DFT results

According to r2SCAN molecular dynamics, the recoil ejection of WCl from the surface of pristine W(110) after an uptake of 3.5 Cl atoms nm⁻² (outward normal recoil on the WCl moiety as a whole, bridging ligands shared with neighbours included, surface coordination 10 W-W/2 Cl-W, W 1.91 Å down from the highest atom, 0.85 nm² surface cell, 0 K, 12.74 eV, one trajectory) has a rise of the WCl (at 16.14 fs) of 0.530 Å, a rise of the WCl (at 33.46 fs) of 1.05 Å, a rise of the WCl (at 52.17 fs) of 1.57 Å, a rise of the WCl (at 71.94 fs) of 2.04 Å, a rise of the WCl (at 94.35 fs) of 2.50 Å and a rise of the WCl (at 124.47 fs) of 3.02 Å.